{"compound": "orthorhombic ordered Ta0.25Nb0.75Al3", "space_group": "Pmmm", "system": "Zr_Nb defect (site 2 of 2), 1 out of 6", "method": "MACE-MPA-0 (machine-learned potential)", "substitution energy E_sub [eV]": -0.09}
{"compound": "WSeS", "space_group": "Cm", "method": "GFN1-xTB (tight binding)", "ω_max(Γ) of the simulation cell [1/cm]": 424.0, "energy relative to the composition-weighted average of WS2 and WSe2 in their R3m forms [meV atom⁻¹]": -24.20}
{"compound": "BaSrTi2O6", "space_group": "Fm-3m", "method": "PBE", "remark": "doubtful: the cell and its end members may not have kept one structure", "energy relative to the composition-weighted average of SrTiO3 and BaTiO3 in their Pm-3m forms [meV atom⁻¹]": 7.495}
{"compound": "4H-NbSe2", "space_group": "P-6m2", "system": "sheet, 2 layers", "method": "PBE+D3(BJ)", "average nearest-neighbor distance [Å]": 2.595, "vertical height h between the lowest and highest atoms [Å]": 9.509, "average interlayer spacing [Å]": 6.131}